Calculated properties

Q: What does r2SCAN give for CaRh6Sb4 [P-6m2]?
A: The average interband dielectric loss factor ε″ over the 800–2500 nm band is 26.

Task: estimate the r2SCAN result for PdPtCuZn [F-43m, cubic].
Answer: interband part of Im ε(ω) at a photon energy of 0.5 eV 24, interband part of Im ε(ω) at a photon energy of 0.75 eV 26, interband part of Im ε(ω) at a photon energy of 1 eV 30, interband part of Im ε(ω) at a photon energy of 1.25 eV 27, interband part of Im ε(ω) at a photon energy of 1.5 eV 25 and interband part of Im ε(ω) at a photon energy of 2 eV 18

Q: What does r2SCAN+U+rVV10 give for CsCrGe₂Br₈ [P-3, trigonal]?
A: The hole effective mass in the ab plane is 2.0 m_e and the effective mass of holes in the c direction is 2.3 m_e.

Task: estimate the r2SCAN+U result for CuZnNiF6 [P42nm].
Answer: energy above hull (E_hull) 21 meV/atom and mass per unit volume 4.95 g/cm^3